First-principles data

r2SCAN+rVV10 run on hexagonal SrIn2AsP (space group P6_3mc) finished: modulus of elasticity in shear = 36 GPa, elastic modulus = 88 GPa
Boltzmann equation in PET-MAD, on a structure that the potential relaxed and DFT didn't run on trigonal TlAg2InO4 (space group P-3m1), temperature: 300, grain: 50 finished: mean phonon thermal conductivity κph at 300 K from the Peierls-Boltzmann equation with a learned interatomic potential = 7.06 W m-1 K-1, MLIP-BTE lattice thermal conductivity κL in the best-conducting direction at 300 K = 7.25 W m-1 K-1, lowest directional lattice thermal conductivity at 300 K from the Boltzmann transport equation with a machine-learning interatomic potential = 6.96 W m-1 K-1, ratio of largest to smallest principal lattice thermal conductivity at 300 K from the phonon Boltzmann equation with a machine-learnt potential = 1.04, mean lattice contribution to the thermal conductivity at 300 K with all elements monoisotopic (Boltzmann equation, machine-learnt potential) = 7.11 W m-1 K-1, MLIP-BTE average phonon linewidth normalized by frequency at 300 K = 2.79 %
r2SCAN run on orthorhombic PaReCo (space group Imma) finished: modulus of elasticity in shear = 16 GPa, elastic modulus = 47 GPa
r2SCAN run on Tl4CdZn5Te8 (space group C2) finished: mass density = 6.97 g/cm³, energy above the lowest-energy combination of other phases = 43 meV/atom, cohesive energy per atom = 2.40 eV atom⁻¹
r2SCAN run on orthorhombic MgScTe2 (space group Pmma) finished: rms electron velocity at the Fermi level = 4.35 10⁵ m/s, plasma frequency along the a axis = 3.25 eV, b-axis plasma energy ħω_p = 2.38 eV, c-axis plasma frequency = 2.58 eV
r2SCAN run on FeGa2Al (space group P-421m) finished: net spin moment = 0.00 μ_B/atom
r2SCAN run on rhombohedral Ca2MgN (space group R-3m) finished: formation energy = -0.64 eV atom⁻¹
r2SCAN run on hexagonal YZrPd6 (space group P6_3/mmc) finished: formation energy = -0.86 eV atom⁻¹
r2SCAN run on rhombohedral Hf3Be3C5 (space group R3m) finished: average volume per atom = 10.6 Å³ per atom
r2SCAN+rVV10 run on hexagonal Cs2KSb (space group P6_3/mmc), temperature: 300 finished: highest principal lattice thermal conductivity (LTC) at 300 K from an r2SCAN phonon BTE calculation = 0.66 W m-1 K-1, isotope-pure κph at T = 300 K, averaged over directions (BTE, r2SCAN) = 0.58 W m-1 K-1, proportion of heat-carrying phonon scattering due to four-phonon interactions in an r2SCAN BTE calculation at 300 K = 14.9 %, phonon mean free path at 50% cumulative lattice thermal conductivity at 300 K (BTE, r2SCAN) = 11.4 nm, lattice thermal conductivity κa at 300 K from r2SCAN BTE calculations = 0.53 W m-1 K-1, κ_lat,b (300 K, BTE, r2SCAN) = 0.53 W m-1 K-1
r2SCAN+DMFT at 600 K run on orthorhombic MnIrO4 (space group Cmmm), double counting: following, bands: r2scan, kelvin: 600 finished: resistivity change with the assumed scattering rate scaled by 0.1 = 74 %
r2SCAN run on NaZn13 (space group Fm-3c) finished: mass density = 6.60 g/cm³, cohesive energy per atom = 1.53 eV atom⁻¹, total DOS at the Fermi energy = 0.106 per eV per atom
r2SCAN run on ZnAl2Te4 (space group I-4), (100) surface finished: surface energy γ = 0.43 J/m²
r2SCAN run on monoclinic Se2S (space group C2) finished: average volume per atom = 28.6 Å³ per atom
G0W0 with spin-orbit coupling run on orthorhombic Hf3SnO8 (space group Immm) finished: calculated VBM–CBM gap = 5.01 eV
r2SCAN run on tetragonal Ti3TaIn2 (space group P4/mmm) finished: formation energy = -0.19 eV atom⁻¹